DFT results

Task: estimate the rev-vdW-DF2 result for the band of the symmetric Hf-O stretch of OH bonded to two Hf (mixed with the Hf-O stretch of O bonded to two Hf; one mode per cell) at the reacting site after the step Hf-O-H* + Hf(NMe2)4 → Hf-O-Hf(NMe2)3* + HNMe2 (earlier: HfCl4 binds at O-H and loses Cl as HCl, then H2O replaces the grafted group's Cl with OH, releasing HCl (three times)) on α-cristobalite SiO2(101) with 4.9 single silanols per nm² (1.6 nm² cell) (remark: such values missed their lab check in r2SCAN+rVV10; the product may have lower forms; less sure, as it couples to atoms that were held).
Answer: vibrational frequency in the harmonic approximation 577 1/cm

Task: estimate the HSE06 result for a pair made of nitrogen-site carbon and aluminum-site yttrium in w-AlN (charge 0, spin 1/2, about C3v symmetry, nucleus: Al with 4 N at 1.89 to 1.95 Å, 7.15 Å from the atom with the most spin) (remark: the isotropic part lacks core polarization).
Answer: principal ²⁷Al hyperfine coupling of smallest magnitude 0.74 MHz, principal ²⁷Al hyperfine coupling of second-largest magnitude 0.74 MHz and aluminum-27 A-tensor principal value with the largest magnitude 1.50 MHz

Q: What does HSE06 on r2SCAN geometries give for an O atom (bonded to 4 Zn at 1.96 to 2.06 Å) (the higher in coupling of 2 such) in amorphous gallium-zinc oxide (1:5 Ga:Zn) (defect-free, melt-quenched sample 5) (remark: such values missed their lab check; a learned potential made the glass)?
A: The nuclear quadrupole coupling constant C_Q of ¹⁷O is 2.64 MHz.

Q: What does r2SCAN give for an O atom (bonded to 3 In and 1 Zn; 3.81 Å from the defect) at an O vacancy (charge 0; the missing O was bonded to 1 Ga and 3 Zn; nearest metals Zn at 1.5 Å, Ga at 1.6 Å, Zn at 2.0 Å, Zn at 2.7 Å and Zn at 3.5 Å) in amorphous In-Ga-Zn oxide (In:Ga:Zn = 1:3:6) (remark: not checked against measurements; a learned potential made the glass; with the core hole its sign may differ)?
A: The initial-state O 1s binding energy relative to the average for oxygen in the defect-free film is -0.12 eV and the O 1s binding energy shift in the initial-state approximation, relative to the same atom without the defect is 0.04 eV.

Task: estimate the rev-vdW-DF2 result for the reaction Rh(CH2CHCH2)(CO)2* → Rh(CH2CHCH)(CO)2* + H* on Al/Rh-terminated RhAl(110) precovered with 15.8 Al per nm² (1.01 nm² cell) (remark: this method missed its lab check on clean surfaces' barriers; the surface itself rearranges).
Answer: ETS − EIS, with the adsorbed reactant as initial state 1.83 eV and TS energy vs. gas-phase reactant -0.19 eV

Task: estimate the rev-vdW-DF2 result for an ordered monolayer of the carboxylic acid C3H6O2 (R-COOH → RCOO* + H*, R = ethyl, H* on a surface anion) on pristine (101̄0) surface of wurtzite ZnO (4.47 molecules per square nanometre, with 3 in the computational cell) (remark: this kind of calculation missed its lab check).
Answer: d_SAM (top uncoated-surface atom to top adsorbate atom, excl. H) 4.5 Å

Task: estimate the r2SCAN result for C on Al's site in α-Al2O3 (space group R-3c) (net spin 2 μB at charge +3 and 1 μB at charge +2) (remark: one charge would lose its carrier to a band; from an extrapolated curve; such values missed their lab check).
Answer: Franck–Condon energy EFC in final charge state +3, from the ground-state geometry of initial charge state +2 0.69 eV and SHR in charge state +3, from the geometry of charge state +2 11

Q: What does rev-vdW-DF2 give for the dissociation of adsorbed Si₂H₆ into 2 adsorbed SiH₃ on Ru(0001) at an acac precoverage of 2.5 nm⁻² (1.59 nm² cell, acac: acetylacetonate) (remark: not checked against measurements; an adsorbate has partly split; an adsorbed state may be short-lived; it may split as it lands)?
A: The surface reaction energy ΔE, each adsorbate in its own cell is -0.25 eV.

Q: What does r2SCAN give for zinc-site silicon in cubic ordered Mg₀.₂₅Zn₀.₇₅Se (space group P4̄3m, no. 215) (ordered phase of the alloy) (remark: this charge state isn't settled)?
A: The d_min(Si–Se), q = +2 is 2.31 Å, the Δr(Si) from the lattice site, q = +2 is 0.02 Å, the d_min(Si–Se), q = +1 is 2.48 Å, the Δr(Si) from the lattice site, q = +1 is 0.01 Å, the d_min(Si–Se), q = 0 is 2.43 Å and the Δr(Si) from the lattice site, q = 0 is 1.56 Å.

Q: What does r2SCAN give for Co on Al's site in GaAl3P4 (space group P-43m) (an ordered alloy) (remark: this charge state isn't settled)?
A: The d_min(Co–P), q = 0 is 2.25 Å and the Δr(Co) from the lattice site, q = 0 is 0.00 Å.

Task: estimate the harmonic transition-state theory on rev-vdW-DF2 result for HCOOH* dissociation to COOH* + H* on CO/Ir(111) with 3.9 CO species/nm² (slab area 1.03 × 10⁻¹⁴ cm² per cell) (remark: this method missed its lab check on clean surfaces' barriers).
Answer: log₁₀ of the forward rate constant kf (s⁻¹) at 200 °C 5.1, log₁₀ of the forward rate constant kf (s⁻¹) at 300 °C 6.5, log₁₀ of the forward rate constant kf (s⁻¹) at 400 °C 7.4 and base-10 logarithm of the per-site reverse rate constant in s⁻¹ at 300 °C and unit coverages 2.2

Task: estimate the r2SCAN on HSE06 geometries result for Cu on Ge's site in rutile GeO2 (space group P42/mnm) (charge +1, spin 2, about C2v symmetry, nucleus: O with 3 Ge at 1.86 to 1.93 Å, 4.45 Å from the atom with the most spin, mean of 4 alike) (remark: not a gapped ground state in this method; in a test radical the isotropic part was over 25% off the all-electron value).
Answer: Fermi contact hyperfine coupling a_iso of ¹⁷O -1.53 MHz and anisotropic ¹⁷O hyperfine coupling constant b (A∥ = a + 2b) -2.00 MHz